Calculated properties

elementary step cyclo[CCHCHCHCH]* + O* -> cyclo[CCCHCHCH]* + OH* on the Mo(110) surface
functional: rev-vdW-DF2
remark: this method missed its lab check
E_act vs. separately adsorbed reactants: 1.18 eV